{"formula": "ScRu6P4", "sg": "P-6m2, No. 187", "xc": "r2SCAN+SOC", "average DOS within approximately ±0.4 eV of the Fermi level [states/eV per atom]": 0.440}
{"formula": "Hf3Zr3CN3", "sg": "P1, No. 1", "case": "Ti substituting for Zr (next to 2 C and 4 N), 1 out of 9", "xc": "DFT (PBEsol)", "substitution energy [eV]": 0.54}
{"formula": "Pd4Bi3", "sg": "I4/mmm", "xc": "r2SCAN meta-GGA", "enthalpy of formation [eV atom⁻¹]": -0.20}
{"formula": "BaNi2SnSb", "sg": "P4/nmm, No. 129", "case": "(100) facet, slab thickness = 4.5 Å", "xc": "r2SCAN+rVV10", "average DOS within approximately ±0.2 eV of the Fermi level [states/eV per atom]": 0.828}
{"formula": "BaMnN3", "sg": "Cmcm, No. 63", "xc": "HSE06 hybrid DFT", "theoretical bandgap [eV]": 0.00}
{"formula": "WMo2Si6", "sg": "Fmmm, No. 69", "case": "(010) facet, slab thickness = 7.8 Å", "xc": "WC", "vacuum work function [eV]": 4.49}
{"formula": "TaTi3C4", "sg": "Pm-3m, No. 221", "case": "neutral Ta-site vacancy, pure-element reservoirs, 32-atom supercell", "xc": "PET-MAD-S 1.6 (machine-learned potential)", "formation energy E_f [eV]": 8.01}
{"formula": "rhombohedral sodium azide", "case": "(10-10) facet, slab thickness = 5.3 Å", "xc": "DFT (PBEsol)", "surface energy γ [J/m2]": 0.43}